Computed values

* IrSi (space group Pnma), cleavage on the (100) plane, MnP-type structure, axes b < a < c, cut between atomic planes 0.76 Å apart, with Si outermost on both sides: PBEsol on rescaled r²SCAN geometries (remark: not checked against measurements) ideal work of separation to form two surfaces relaxed with (1×1) periodicity 5.72 J m⁻², sum of the unrelaxed surface energies of the two cleavage faces (γ1 + γ2) 5.85 J m⁻², maximum traction under rigid separation (estimated at the r2SCAN peak-traction opening) 44.5 GPa